Simulation summary

## zinc hafnium oxide (Zn2HfO4) [C2/m, #12]
DFT-HSE06 results
remark: without LO-TO splitting
highest Γ-point phonon frequency: 740 1/cm

## Ag2CdGeSe4 [Pc, #7]
r²SCAN+rVV10 results
remark: without LO-TO splitting
highest Γ-point phonon frequency: 276 1/cm